Calculated properties

When Na2FeAlMo2O10 in P-6m2 is calculated with r²SCAN+U, the elastic shear modulus is 29 GPa and the Young's modulus is 76 GPa.
We ran r2SCAN on a (1 0 0) slab of Bi2RuO6 in P-1 (remark: may be polar) and found that its γ_surf is 0.73 J/m^2.
When FeZnP2 in P6_3/mmc is calculated with r2SCAN, the cell volume per atom is 15.1 Å^3/atom.
We ran r²SCAN+DMFT at 600 K on AlNb4O10 in P42/mnm (double counting: following, bands: r2scan, kelvin: 600) and found that its magnetic-ion PDOS normalized to the total DOS at the poorer DMFT gap edge (0 when the gap is absent or determined by a wide band) is 0.00 %.
When Zn4MoN4 in P1 is calculated with r2SCAN, the ΔEf is -0.27 eV/atom.
When CdI2-type platinum dioxide is calculated with r²SCAN+rVV10, the ΔEf is -0.60 eV/atom. Experiment gives PtO2 (phase not stated) a formation enthalpy of -134 kJ/mol (298 K).
When Al2B in R-3m is calculated with r2SCAN, the cell volume per atom is 12.6 Å^3/atom.
We ran r²SCAN+rVV10 on V3Se5 in C2/m and found that its mass density is 5.67 g/cm3, its energy above the convex hull of competing phases is 5 meV per atom and its DOS(EF) is 0.22 per eV per atom.
When a (1 1 1) slab of Mn6MoReN8 in F-43m is calculated with r2SCAN, the γ_surf is 1.30 J/m^2.
We ran r²SCAN+U on Fe2VO4 in Imma and found that its calculated minimum direct energy gap is 1.09 eV.
We ran r2SCAN on strontium indate in Cmcm and found that its mass density is 6.74 g/cm3 and its cohesive energy per atom is 4.77 eV/atom.
We ran r2SCAN on La2RuN3 in Immm and found that its elastic shear modulus is 84 GPa and its Young's modulus is 214 GPa.